Simulation summary

formula & space group & theory & POP share of the total hole scattering rate at 600 K (pure crystal) [%] & p-type power factor anisotropy at 600 K (AMSET, best-axis peak over worst-axis value at the same doping) & peak thermoelectric power factor (PF) for holes along the most favorable axis calculated with AMSET at 600 K [μW/(cm K²)] & electrical conductivity σ computed with AMSET for 10¹⁹ cm⁻³ hole doping at 600 K [S/cm] & μ$_p$ from AMSET at 600 K and 10¹⁹ holes/cm³ [cm²/Vs] \\
\hline
Bi$_2$MgTe$_4$ & R$\bar{3}$m, No. 166 & AMSET without the carriers' screening of phonons (r2SCAN's bands fitted to HSE06's, with spin-orbit coupling) & 92 & 3.9 & 14.2 & 40 & 21 \\